Calculated properties

* TiNbGaC (space group P$\bar{3}$m1, trigonal), neutral gallium-site vacancy, 32-atom cell: DFT-r2SCAN density of states within about 0.4 eV of the Fermi level 0.408 states/eV per atom
* Pb$_{6}$S$_{2}$SeTe$_{3}$ (space group C2/m, monoclinic): HISS computed band gap 1.15 eV
* Sr2CrNbO6 (space group C2/m), N substituting for O (5-fold site), 1 in 18: DFT-PBEsol (remark: not the ground state) substitution energy 3.71 eV
* Nb$_{3}$Mo$_{3}$SnGe (space group R3, rhombohedral), neutral germanium on the molybdenum site, 32-atom cell: DFT-r2SCAN density of states within about 0.4 eV of the Fermi level 0.529 states/eV per atom
* B19 VPt (space group Pmma), (001) surface, 19.0 Å film: r2SCAN+SOC work function 5.05 eV
* RuNbO$_{4}$ (space group P$\bar{4}$2$_{1}$m, tetragonal): MACE-MPA-0 (machine-learned potential) lowest optical phonon at the zone centre (negative if imaginary) 104.9 cm⁻¹
* La$_{2}$Zn$_{5}$Sn (space group P2$_{1}$/m, monoclinic), yttrium atom occupying a lanthanum lattice site (15-fold site), 1 in 8: DFT-r2SCAN lattice constant a 4.506 Å, lattice constant b 9.083 Å, lattice constant c 8.623 Å, mean distance from the doped site to its 15 nearest neighbours 3.205 Å, change in volume per atom -1.352 %
* Cd$_{4}$HgS$_{3}$Te$_{2}$ (space group Cm, monoclinic), selenium atom occupying a tellurium lattice site (next to 2 Cd and 2 Hg), 1 in 6: mBEEF (remark: doubtful: it includes the strain energy of another functional's geometry) substitution energy -0.19 eV
* YCu3P2 (space group C2/m), (001) surface, 19.0 Å film: DFT-HSE06 density of states within about 0.2 eV of the Fermi level 0.178 states/eV per atom
* Sc$_{2}$FeRuCo$_{4}$C$_{2}$ (space group I4/mmm, tetragonal): MACE-MPA-0 (machine-learned potential) volume 11.5 Å³/atom
* Mg$_{8}$S$_{6}$TeSe (space group I$\bar{4}$2m, tetragonal): DFT-HSE06 volume 24.2 Å³/atom
* AgCuSn (space group F$\bar{4}$3m, cubic): PET-MAD-S 1.6 (machine-learned potential) lowest optical phonon at the zone centre (negative if imaginary) 114.1 cm⁻¹